First-principles data

When the etch step (*Si)SiF3 + H2O2(g) → *Si(OH) + SiF3(OH)(g) (H2O2 breaking the last Si-Si back bond; once the site has reacted with 2 HF) on H-terminated Si(111) with one H per top-layer Si atom (1.15 nm² supercell) is calculated with HSE06-D3(BJ)//r2SCAN+rVV10 (remark: not checked against measurements), the adsorption energy of the reactant in the initial state, negative when bound is -0.25 eV, the reaction energy ΔE = E(separated products) − E(separated reactants) is -5.01 eV, the reaction energy with products still adsorbed, relative to the separated reactants is -5.48 eV and the E<sub>des</sub> of the gaseous product is 0.46 eV.
We ran ωB97M-V//r2SCAN+rVV10 on the etch step (*O)2Si(OH)2 + HCl(g) → (*O)SiCl(OH)2 + *OH (HCl breaking the Si-O back bond) on OH-terminated a-SiO<sub>2</sub>, 4.1 OH/nm² (one Si at the site coordinated before the step to O at 1.60, 1.63, 1.64 and 1.64 Å, 1.45 nm² simulation cell) (remark: not checked against measurements; one patch of a glass that a learned potential made; one site of one small amorphous model; the surface is metastable, as it has a lower form) and found that its adsorption energy of the reactant in the initial state, negative when bound is -0.32 eV, its ΔE<sub>rxn</sub> (separated reactants → product) is 0.05 eV and its reaction energy from the separated reactants to the product, at the best site found is -0.14 eV.